PbTa2O6 in P4/mmm, +1.5% uniaxial strain along [001] by HSE06+BSE → refractive index at 589 nm with excitons 2.505
Mg2ZnO3 in Immm by HSE06+BSE → refractive index at 589 nm with excitons 1.951
ordered BeS0.5Se0.5 in I-42d by HSE06+BSE → refractive index at 589 nm with excitons 2.474
RbLuO2 in P6_3/mmc by HSE06+BSE → refractive index at 589 nm with excitons 1.953
aluminium nitride, uniaxial strain ε = -1% along [0001] by HSE06+BSE → refractive index at 589 nm with excitons 2.222; vs experimental value: unstrained AlN (P63mc): refractive index 2.2
InGaAl3N5 in Imm2 by HSE06+BSE → refractive index at 589 nm with excitons 2.350
Ga2AlN3 in P3m1, uniaxial strain ε = -1.5% along [0001] by HSE06+BSE → refractive index at 589 nm with excitons 2.315
NaBaSF in P4/nmm by HSE06+BSE → refractive index at 589 nm with excitons 2.131
zinc-blende carborundum, +1% (111) biaxial strain, out-of-plane dimension fixed by HSE06+BSE → refractive index at 589 nm with excitons 2.770; vs experimental value: unstrained SiC (cubic, F-43m): refractive index 2.65 (at 589 nm)
Bi2LuO4F in C2/m by HSE06+BSE → refractive index at 589 nm with excitons 2.444
ordered Mg0.75Zn0.25O in Imm2 by HSE06+BSE → refractive index at 589 nm with excitons 1.834
CsGaS2 in I4/mcm by HSE06+BSE → refractive index at 589 nm with excitons 2.331
Na2ZnSiS4 in I-4, cell parameters taken from Na2ZnSiSe4 by HSE06+BSE → refractive index at 589 nm with excitons 2.333